Computed values

rhombohedral ordered LaGa0.5Al0.5O3 (space group No. 148), (11-20) surface, against: InP | band alignment (HSE06, as a correction to r²SCAN) | HSE06 CBO vs. InP 2.51 eV | hole barrier height Φ_h from InP (HSE06) 1.89 eV | barrier height min(Φ_e, Φ_h) from InP at the HSE06 level 1.89 eV